{"formula": "Cd3HfRh8", "sg": "P3m1, No. 156", "xc": "GGA-PBEsol", "density of states within about 0.4 eV of the Fermi energy [states/eV per atom]": 0.767, "Voigt–Reuss–Hill shear modulus [GPa]": 57.93, "E_VRH [GPa]": 158.6, "elastic modulus C11 [GPa]": 326.0, "elastic modulus C12 [GPa]": 157.8, "elastic modulus C13 [GPa]": 128.6}
{"formula": "PdRh3Ni4As2P2", "sg": "Pmm2, No. 25", "xc": "HSE12", "density of states within about 0.4 eV of the Fermi energy [states/eV per atom]": 0.243}
{"formula": "Pd7AuIn4", "sg": "P-6m2, No. 187", "xc": "AM05", "density of states within about 0.4 eV of the Fermi energy [states/eV per atom]": 0.366}
{"formula": "Ge5SnSe4Te2", "sg": "Pmm2", "xc": "r²SCAN", "density of states within about 0.4 eV of the Fermi energy [states/eV per atom]": 0.288}